BaPd2S4 (P21/m), Se on S's site, site 2e at 0.8 0.25 0.51, in the growth that favours it most by r2SCAN with HSE06 band edges → formation energy at the VBM for charge state 0 -0.05 eV
tetragonal Pb₄ZrTi₃O₁₂ (I4mm), Vac_Zr, Δμ at the growth limit of lowest defect ΔHf by r2SCAN with HSE06 band edges (remark: further charges may be stable) → formation energy at the VBM for charge state 0 4.69 eV, formation energy at the VBM for charge state -1 5.23 eV, formation energy at the VBM for charge state -2 6.10 eV, formation energy at the VBM for charge state -4 6.67 eV
tetragonal AgCuHgSiSe₄ (I-4), Vac_Se, Δμ at the growth limit of lowest defect ΔHf by r2SCAN with HSE06 band edges → formation energy at the VBM for charge state +2 0.80 eV, formation energy at the VBM for charge state 0 1.08 eV, formation energy at the VBM for charge state -1 2.27 eV, formation energy at the VBM for charge state -2 3.40 eV
orthorhombic PtP₂O₆ (Pmna), Cl_O, Wyckoff position 8i (0.11, 0.26, 0.83), at the chemical potential limit that most favours the defect by r2SCAN with HSE06 band edges → formation energy at the VBM for charge state +1 1.37 eV, formation energy at the VBM for charge state 0 3.57 eV, formation energy at the VBM for charge state -1 6.04 eV